## SrSn2Te3 (space group P-3m1), (11-20) surface, 11.3 Å film
revTPSS results
valence band maximum below the vacuum level: 4.05 eV

## Ta4AlC3 (space group P63/mmc), Cd substituting for Al, 25% Cd
DFT-r2SCAN results
a: 3.127 Å
c-axis lattice parameter: 24.38 Å
mean distance between the dopant and its 12 nearest neighbours: 3.091 Å
per-atom volume change ΔV/V0: 0.952 %

## Sc2PbZrO6 (space group R3), neutral oxygen vacancy defect (site 2 of 2), 30-atom cell, from the pure elements
MACE-MPA-0 (machine-learned potential) results
ΔEf: 4.94 eV

## HfZr3Fe4Cu2 (space group P1)
r²SCAN+rVV10 results
enthalpy of formation: 0.13 eV per atom

## Ag2HgGeS3Se (space group Cm)
r²SCAN+SOC results
remark: doubtful
hole eff. mass (directional harmonic avg.): 0.257 m_e

## Ti6ZnTe2 (space group P-62m), neutral Zn-on-Ti antisite (11-fold site), 27-atom cell
DFT-r2SCAN results
near-Fermi-level density of states (DOS, window half-width ≈ 0.4 eV): 0.735 states/eV per atom

## CaMgY2O8 (space group Cm)
DFT-r2SCAN results
remark: doubtful: the average over energy may be far from the value at the Fermi level itself, and can even change the other way
near-Fermi-level density of states (DOS, window half-width ≈ 0.4 eV): 0.785 states/eV per atom

## HfMo2O8, neutral oxygen vacancy defect (2-fold site) in a sheet, 33-atom cell
HSE12 results
computed widest gap in the density of states around EF: 2.751 eV
computed energy gap between occupied and unoccupied states: 2.598 eV